{"compound": "the aqueous equilibrium [Co(H2O)6]²⁺ + C6H18N4 ⇌ [Co(C6H18N4)(H2O)2]²⁺ + 4 H2O", "system": "ligand, in any protonation state: triethylenetetramine", "method": "ωB97M-V/C-PCM//B3LYP-D4 with no outer waters", "remark": "the same calculation in ωB97M-V/SMD missed its lab check", "log₁₀ K_bind (25 °C)": 29.4}
{"compound": "aqueous-phase conversion of [Rh(H2O)6]³⁺ to [Rh(C3H2O4)(H2O)4]⁺ by uptake of C3H2O4²⁻ and loss of 2 H2O", "system": "ligand, in any protonation state: malonate", "method": "ωB97M-V/SMD//B3LYP-D4 with no outer waters", "remark": "this method missed its lab check; the method's mean absolute error on like measurements is 9.3 log units", "log₁₀ K_bind (25 °C)": 28.2, "standard Gibbs free energy of reaction at 25 °C [kJ/mol]": -161.0}
{"compound": "reaction of [Ni(C6H5N3)(H2O)5]²⁺ with C6H5N3 in water to give [Ni(C6H5N3)2(H2O)4]²⁺ and H2O", "system": "ligand, in any protonation state: benzotriazole", "method": "r2SCAN-D4/SMD//B3LYP-D4 with 12 explicit outer waters", "remark": "the same calculation in ωB97M-V/SMD missed its lab check; the method's mean absolute error on like measurements is 2.9 log units", "log₁₀ K_bind (25 °C)": 1.7}
{"compound": "the aqueous equilibrium [Pt(C2H3N3)(H2O)3]²⁺ + C2H3N3 ⇌ [Pt(C2H3N3)2(H2O)2]²⁺ + H2O", "system": "ligand, in any protonation state: 1,2,4-triazole", "method": "PBE0-D3(BJ)/SMD//B3LYP-D4 with 12 explicit outer waters", "remark": "the same calculation in ωB97M-V/SMD missed its lab check; the method's mean absolute error on like measurements is 3.3 log units; a structure keeps a stray imaginary mode", "log₁₀ K_bind (25 °C)": 10.2}
{"compound": "aqueous equilibrium [Co(C2H4NO2)2(H2O)2] + C2H4NO2⁻ ⇌ [Co(C2H4NO2)3]⁻ + 2 H2O", "system": "ligand, in any protonation state: glycinate", "method": "LC-ωPBE-D3(BJ)/SMD//B3LYP-D4 with no outer waters", "remark": "the same calculation in ωB97M-V/SMD missed its lab check; the method's mean absolute error on like measurements is 10.4 log units", "log₁₀ K_bind (25 °C)": 10.7}